Calculations on TiSn₂Se₆ in C2/m (-3% (001) biaxial strain) with optB88-vdW yield a DOS near EF (about ±0.2 eV) of 0.345 states/eV per atom, an energy difference ΔE with respect to the unstrained lattice of 11.13 meV atom⁻¹ and an average in-plane stress (tensile positive) of -2.348 GPa. Calculations on Eu₂Co₄AsP₃ in Amm2 with HSE06 yield a theoretical electronic band gap of 0.00 eV. With PBEsol, we obtain for KSnGaF₆ in P312 a directional harmonic mean hole mass ⟨1/mh*⟩⁻¹ of 1.113 m0, a modulus of rigidity (Hill average) of 8.82 GPa, a polycrystalline Young's modulus (Hill) of 25.16 GPa, a C11 of 81.58 GPa and a C12 of 75.70 GPa. Calculations on YAgF₄ in P4/mmm with LDA yield a heat of formation of -3.23 eV/atom. Calculations on NbMo₃ in Fm3̄m with PET-OMat-S (machine-learned potential) yield a heat of formation of -0.07 eV/atom. With PBEsol, we obtain for MgCd₂Be₂Te₅ in I4̄m2 a directional harmonic mean hole mass ⟨1/mh*⟩⁻¹ of 0.288 m0, a modulus of rigidity (Hill average) of 18.61 GPa, a polycrystalline Young's modulus (Hill) of 49.25 GPa, a C11 of 75.52 GPa and a C12 of 23.09 GPa. With r²SCAN, we obtain for HfNiBi in F4̄3m (-3% (110) biaxial strain) (remark: without LO-TO splitting) a highest Γ-point phonon frequency of 216 1/cm. With PBEsol, we obtain for aluminum orthoniobate (AlNbO₄) in I4̄m2 (initial space group I4̄m2) a directional harmonic mean hole mass ⟨1/mh*⟩⁻¹ of 2.576 m0, a modulus of rigidity (Hill average) of 66.33 GPa, a polycrystalline Young's modulus (Hill) of 177.6 GPa, a C11 of 359.9 GPa and a C12 of 120.6 GPa. With GAM, we obtain for Zr2In in P63/mmc a heat of formation of -0.23 eV/atom. Calculations on BeCd₃Se₂Te₂ in Fmm2 with r2SCAN+D3(BJ)-ATM yield a mean clamped-ion dielectric constant of 6.992 and an isotropically averaged refractive index n(λ → ∞) of 2.644. Calculations on CaSr₅As₄ in P3̄m1 with LAK yield a directional harmonic mean hole mass ⟨1/mh*⟩⁻¹ of 0.448 m0. With PBEsol, we obtain for Sc₂InAlN₄ in C2/m a lowest zone-centre optic mode frequency (negative when imaginary) of 149.1 1/cm, a mean clamped-ion dielectric constant of 8.445 and an isotropically averaged refractive index n(λ → ∞) of 2.906.